Computed values

compound	space group	case	theory	remark	result
gaseous MoH(OSiF(OSiH3)2)(CO)5	-	-	ωB97X-D3(BJ)	-	permanent dipole moment 2.59 D
aqueous cleavage of the Si-N bond of Si(OSi(OH)3)(OH)2-NHSiH3 (a cluster model of nitride with silica on it) by two HF	-	1 M pre-complexed etchant, +3 explicit H2O, associative route	r²SCAN-D4/SMD//B3LYP-D4	this method missed its lab check; the change with temperature is unreliable; ωB97M-V's Si-N barriers are far below those from measured etch rates	common logarithm of the transition-state theory (TST) rate per bond per second with 1 molar pre-associated etchant at 80 °C 7.2
Mo(N(CH3)2)4 adsorbed on Si-terminated tetragonal MoSi2(112)	-	-	rev-vdW-DF2	some starts fell apart, so it may be short-lived	change in zero-point vibrational energy (ZPVE) upon adsorption 0.21 eV; net atoms-in-molecules (AIM) charge of the adsorbate -0.61 e; ΔΦ_ads at an area of 1.65 nm² per adsorbate -1.21 eV
wurtzite ZnO:Al with 8.33% cation-site substitution and 4.17% of cation sites vacant for charge compensation	-	no applied stress, one quasirandom Zn42Al4O48 supercell, single-domain homogeneous reversal by way of the h-BN-type structure	HSE06 on r²SCAN+rVV10 geometries	not checked against measurements	energy barrier to polarisation reversal, ΔE_b 103.7 meV per formula unit
hydroxylated alpha-phase Al2O3 (0001) with 15.3 × 10¹⁴ bridging OH groups per cm²	-	Al atom (bonded to 3 C, and to O of the surface) of intact adsorbed Al2Me6, coverage 0.73 × 10¹⁴ cm⁻²	r²SCAN ΔSCF on r²SCAN+rVV10 geometries	its lab check passed, but had no case like this; partly dissociated, with a bond stretched by over 18%	ΔBE(Al 2p3/2) vs. the substrate peak -0.32 eV; Al 2p3/2 XPS shift due to initial-state effects, measured from the substrate's own peak -0.30 eV; ΔBE_final(Al 2p3/2) vs. substrate peak -0.02 eV
a shorted capacitor of tetragonal (P4mm) PbTiO3 (001) between Rh(001) electrodes	-	16 cation planes thick, ending in TiO2 below and PbO above, fcc Rh strained to fit the film, abrupt single-domain model, polarized away from the top interface, planes counted from the interface that the polarization points away from	r²SCAN+rVV10	not checked against measurements	mean net Bader charge on the cations of cation layer 7 1.43 e; mean net Bader charge on the cations of cation layer 8 2.31 e; mean net Bader charge on the cations of cation layer 9 1.44 e; mean net Bader charge on the cations of cation layer 10 2.31 e; mean net Bader charge on the cations of cation layer 11 1.43 e; mean net Bader charge on the cations of cation layer 12 2.31 e
4H-SiC	P63mc	Be on Si's site next to Cl on C's site, on the hexagonal site of C and the quasi-cubic site of Si, net spin 0 μB at charge +1 and 1 μB at charge 0, in a metastable form at charge +1	HISS	the carrier moves to other atoms on the way, and a lower barrier may exist; such barriers missed their lab check, and real ones can be far lower	classical electron capture barrier at charge +1 from the configuration coordinate diagram 0.08 eV; Marcus-theory energy barrier to electron capture, initial charge +1 0.00 eV
wurtzite GaN	P63mc	complex of a Cd substitutional on Ga and a Fe substitutional on Ga, charge -1, spin 5/2, about Cs symmetry, nucleus: Ga with 4 N at 1.90 to 1.96 Å, 3.2 Å from the atom with the most spin, mean of 2 alike	HSE06	the isotropic part lacks core polarization	isotropic hf interaction constant a of ⁶⁹Ga 8.94 MHz; ⁶⁹Ga anisotropic hyperfine parameter b (A∥ = a + 2b) 1.40 MHz
AlSb	F-43m	P on Sb's site, neutral	r²SCAN + T-matrix	not checked against measurements	lowest resonance frequency of phonon scattering from scattering phase shifts, sharp and broad resonances alike 3.2 THz
wz-GaN:Mg,Ti with 8.33% Mg and 8.33% Ti as percentages of all cation sites	-	(0001) film, +2% biaxial strain, one Ga40Mg4Ti4N48 SQS, lowest-barrier unconstrained switching path found, 48 f.u.	r²SCAN+rVV10	not checked against measurements	energy barrier to polarisation reversal, ΔE_b 92.8 meV per formula unit
AlH2 adsorbed on Al-terminated Ni2Al3(10-11)	-	-	RPBE//rev-vdW-DF2	the same calculation in rev-vdW-DF2 missed its lab check	formation energy relative to Al(s) and H2(g) -0.32 eV
In-Ga-Zn oxide (amorphous, 1:4:1 metal atomic ratio)	-	Zn atom (with a share of the trapped electrons; neighbours O at 1.92, 1.99 and 2.04 Å; nearest metal Zn at 2.51 Å; 1.68 Å from the defect) at an O vacancy (charge 0; the missing O was bonded to 1 In, 1 Ga and 2 Zn; nearest metals Zn at 1.7 Å, In at 1.7 Å, Zn at 1.8 Å, Ga at 2.4 Å and Ga at 3.6 Å)	HSE06 on r²SCAN geometries	such values missed their lab check; a learned potential made the glass	⁶⁷Zn C_Q 15.1 MHz; EFG tensor asymmetry 0.75
reactant adduct in the vapor-phase protolysis step NbH3F2 + H2 → NbH4F + HF	-	S = 0	r²SCAN-D4//ωB97X-D3(BJ)	not checked against measurements	H(298 K) − ΣH(free reactants, 298 K) -5.2 kJ mol⁻¹
reaction Ru(acac)2(CO)2* + H* → Ru(acac)(CO)2* + Hacac* on Ru(0001) precovered with 7.5 H per nm²	-	1.59 nm² cell, Hacac: acetylacetone (enol), acac: acetylacetonate	harmonic transition-state theory on optB88-vdW//rev-vdW-DF2	the same calculation in rev-vdW-DF2 missed its lab check on clean surfaces' barriers; only an estimate, as no saddle converged; may be too fast, as any rise to the separated fragments isn't counted	log10 of the forward rate constant in site⁻¹ s⁻¹ at 200 °C and unit coverages -0.3; log10 of the forward rate constant in site⁻¹ s⁻¹ at 300 °C and unit coverages 2.5; log10 of the forward rate constant in site⁻¹ s⁻¹ at 400 °C and unit coverages 4.5
amorphous In-Ga-O with In:Ga = 1:1	-	O atom (bonded to 1 In and 2 Ga; 2.86 Å from the defect) at interstitial H (charge -1; as a hydroxyl; nearest metals In at 2.4 Å, Ga at 2.6 Å, In at 2.8 Å, Ga at 3.1 Å and Ga at 3.3 Å)	r2SCAN	not checked against measurements; a learned potential made the glass; metals trap two of the electrons, and in HSE06 such forms are almost never as stable as charge +1; without the cell's charged background, about 0.2 eV higher per unit of positive charge; with the core hole its sign may differ	initial-state chemical shift of the O 1s binding energy from its mean in the defect-free film -0.38 eV; O 1s binding energy shift in the initial-state approximation, relative to the same atom without the defect 0.08 eV
amorphous In-Ga-O with In:Ga = 2:1	-	In atom (with a share of the trapped electrons; neighbours O at 2.17, 2.23, 2.23 and 2.28 Å; nearest metal In at 3.07 Å; 5.59 Å from the defect) at interstitial H (charge -1; as a hydroxyl; nearest metals In at 2.6 Å, In at 2.6 Å, Ga at 2.8 Å, Ga at 2.9 Å and In at 2.9 Å)	r2SCAN	not checked against measurements; a learned potential made the glass; it may ionize in a larger cell; metals trap two of the electrons, and in HSE06 such forms are almost never as stable as charge +1; includes a lasting rearrangement of the glass; without the cell's charged background, about 0.2 eV higher per unit of positive charge; with the core hole its sign may differ	initial-state chemical shift of the In 1s binding energy from its mean in the defect-free film 0.20 eV; In 1s binding energy shift in the initial-state approximation, relative to the same atom without the defect 0.63 eV
wurtzite AlN	P63mc	Sb substitutional on N, charge +1, spin 1/2, about C3v symmetry, nucleus: Al with 4 N at 1.88 to 1.90 Å, 3.56 Å from the atom with the most spin, mean of 6 alike	DD-PBE0 on HSE06 geometries	the isotropic part lacks core polarization	isotropic component of the aluminum-27 hyperfine interaction -2.33 MHz; b(²⁷Al) = (A_∥ − A_iso)/2 0.27 MHz
CH3C(O)2CHC(CH2)O* on Ir(100)	-	-	rev-vdW-DF2	-	net atoms-in-molecules (AIM) charge of the adsorbate -1.29 e; ΔΦ_ads at an area of 1.19 nm² per adsorbate -0.77 eV; largest harmonic frequency of the adsorbed species 3078 cm-1
gaseous SnH3(iPr)	-	name: trihydrido(isopropyl)tin	G0W0@ωB97X-D3(BJ)//ωB97X-D3(BJ)	not checked against measurements	negative of the energy of occupied level 2 relative to vacuum, counted from the highest, degenerate levels grouped 11.5 eV; negative of the energy of occupied level 3 relative to vacuum, counted from the highest, degenerate levels grouped 12.4 eV; negative of the energy of occupied level 4 relative to vacuum, counted from the highest, degenerate levels grouped 12.4 eV; negative of the energy of occupied level 5 relative to vacuum, counted from the highest, degenerate levels grouped 13.8 eV; negative of the energy of occupied level 6 relative to vacuum, counted from the highest, degenerate levels grouped 14.3 eV; negative of the energy of occupied level 7 relative to vacuum, counted from the highest, degenerate levels grouped 14.8 eV
gas-phase reaction Ru(C2H5)Cp(CO)2 + Si(NH2)4 → Ru(C2H5)(NH2)(CO)2 + Si(NH2)3(cyclo[CHCHCHCHCH])	-	second reactant: a molecular model of an amino group; surface modeled: silicon nitride	transition-state theory with Eckart tunneling on PBE0-D3(BJ)//ωB97X-D3(BJ)	not checked against measurements; in ωB97M-V at 300 °C it's limited by the products' separation, so only an upper bound; another of the model's groups binds in the highest saddle, which may lie too low	log10(k_∞/cm³ molecule⁻¹ s⁻¹) at 100 °C -41.1; log10(k_∞/cm³ molecule⁻¹ s⁻¹) at 200 °C -33.9; log10(k_∞/cm³ molecule⁻¹ s⁻¹) at 300 °C -30.0; log10(k_∞/cm³ molecule⁻¹ s⁻¹) at 400 °C -27.9
In_Cd-doped wurtzite CdS (P63mc, 2.78% of Cd sites, 5.5×10²⁰ cm⁻³)	-	periodically repeated neutral impurity, at the pure host's r2SCAN+rVV10 lattice constants, SOC not included	r2SCAN	the same calculation in HSE06 missed its lab check	Moss–Burstein shift from rigid-band filling of the pure host to the same electron concentration 1.090 eV; electron effective mass from the plasma frequency (undoped host, rigid bands, same n) 0.375 m_e; unscreened plasma energy E_p for an equal density of conduction electrons in the frozen band structure of the undoped crystal 1.43 eV
Pt adatom on Au(100)	-	-	transition-state theory on PBEsol with r²SCAN+rVV10's prefactor	the same calculation in r2SCAN+rVV10 missed its lab check on barriers; the prefactor is assumed, and may be tenfold off	rate per path of the adatom exchange mechanism with a surface-layer atom at 25 °C 1.5e+08 s⁻¹; rate per path of the adatom exchange mechanism with a surface-layer atom at 100 °C 1e+09 s⁻¹; rate per path of the adatom exchange mechanism with a surface-layer atom at 250 °C 9.6e+09 s⁻¹; rate per path of the adatom exchange mechanism with a surface-layer atom at 400 °C 3.3e+10 s⁻¹
α-cristobalite SiO2(101) with a surface OCH3 density of 4.9 nm⁻²	-	etch step (*O)3Si(OCH3) + HF(g) + NH3(g) → (*O)2SiF(OCH3) + *OH + NH3(g) (HF breaking the Si-O back bond, with NH3 as the proton's relay), lateral cell size: 1.63 nm²	r²SCAN+rVV10	-	highest occupied level of the slab relative to the vacuum level before reaction -6.72 eV; slab LUMO energy vs. vacuum before the reaction step -0.48 eV; slab HOMO energy vs. vacuum after reaction, with any gas-phase product removed -6.62 eV; lowest unoccupied energy level of the slab relative to vacuum after the reaction step and removal of any gaseous product -0.46 eV
hydroxylated monoclinic ZrO2(-111), with 4.5 bridging OH per nm²	-	surface O atom (bonded to H and Zr, and to Ta of the adsorbate; 0.8 Å above the adsorbate-free surface's top heavy atom) beside intact adsorbed Ta(NMe2)5, coverage 0.75 per nm²	PBEsol ΔSCF on r²SCAN+rVV10 geometries	its lab check passed, but had no case like this; at best metastable, as a reacted form is lower; a bond of the surface opens	O 1s core ionization energy (relative to the vacuum level of the surface with no adsorbate, calibrated using one experimental peak) 535.47 eV; ΔBE(O 1s) vs. the substrate peak 0.64 eV
amorphous In-Ga-Zn oxide (In:Ga:Zn = 3:1:1)	-	Zn atom (bonded to 4 O at 1.84 to 2.17 Å), defect-free, quenched sample 5	r²SCAN with semicore states	such values missed their lab check; a learned potential made the glass	⁶⁷Zn C_Q -34.0 MHz
H-adsorbed monolayer MoS2 at a coverage of 1.4 H nm⁻²	-	reaction 1/2 H2(g) → H(surface), in-plane supercell area: 1.40 nm2	RPBE//r²SCAN+rVV10	not checked against measurements	coverage-averaged reaction energy, 0 → this coverage 1.42 eV
antipolar Pbca phase of Hf0.5Zr0.5O2 with Mg and Nb substituted on 6.25% and 12.5% of the cation sites, respectively	-	fully relaxed, single Hf13Zr13Nb4Mg2O64 SQS	r²SCAN+rVV10	-	Nb effective coordination number 6.5; average bond length of Nb 2.043 Å; Hf effective coordination number 6.8; average bond length of Hf 2.130 Å; Zr effective coordination number 6.7; average bond length of Zr 2.141 Å
cubic Mg1 O1	Fm-3m	C substitutional on O, M_tot = 3 μ_B at q = +1, M_tot = 2 μ_B at q = 0	HSE06	such values missed their lab check	photoluminescence linewidth at 0 K for recombination of a conduction-band electron with the defect in charge state +1 0.67 eV; full width at half maximum of the emission band at 0 K for hole capture at charge 0 0.65 eV
bare molybdenum (110) substrate	-	band of the C-H stretch of CH bonded to two C and Mo (the lower in wavenumber of 2 such; one mode per cell) at the reacting site after the step aniline → NHPh* + H* (aniline dissociates at a bond to H), slab model with a cell area of 1.1 nm²	r²SCAN+rVV10	such values missed their lab check in r2SCAN+rVV10; the product may have lower forms	harmonic vibrational wavenumber ν̃ 3014 cm-1; anharmonic frequency (Morse estimate) 2877 cm-1; harmonic wavenumber ν̃ of the deuterated analogue (D instead of H) 2222 cm-1
reaction Hf(MeCp)2(CH3)* → Hf(MeCp)(CH3)* + (MeCp)* on Hf/N-terminated HfN(100)	-	-	harmonic transition-state theory on optB88-vdW//rev-vdW-DF2	the same calculation in rev-vdW-DF2 missed its lab check on barriers; DFT didn't follow the whole path	log10 of the forward rate constant in s⁻¹ at 200 °C 6.0; log10 of the forward rate constant in s⁻¹ at 300 °C 7.4; log10 of the forward rate constant in s⁻¹ at 400 °C 8.3; log10(k_rev/s⁻¹) at 300 °C, per site at unit coverages -1.6
surface-fluorinated β-Ga2O3(010), 11.6 F nm⁻²	-	ligand transfer F* + B(OCH3)3 → OCH3* + BF(OCH3)2, which hands OCH3 to a top Ga atom (originally bonded to 3 F and 2 O), in-plane supercell area: 1.37 nm2	rev-vdW-DF2//r²SCAN+rVV10	not checked against measurements; the surface is metastable, as it has a lower form	adsorption energy before reaction (negative if bound) -1.63 eV; reaction energy ΔE = E(separated products) − E(separated reactants) -0.12 eV; ΔE from separated reactants to adsorbed products, prior to desorption -0.23 eV; reaction energy of the product desorption step 0.11 eV; E_rxn for the most stable form of the surface found, isolated reactants to isolated products -0.36 eV
Si0.5Ge0.5(100)-(2×1), with one Cl on each dimer atom	-	C atom (in C4H10AlO; bonded to H, O and 2 C) of reacted AlMe2(OiPr) (split into C4H10AlClO (with Cl from the slab, with no bond to the surface) and CH3 (on Ge)), coverage 0.82 per nm²	r²SCAN on r²SCAN+rVV10 geometries	one random arrangement of the alloy; other products may be lower	Bader charge on C in the ground state 0.55 e; final-state partial charge on C from Bader analysis, including the charge of the core hole -0.55 e; number of electrons gained by the adsorbate on core-hole formation from Bader analysis, which overestimates the charge transfer 0.13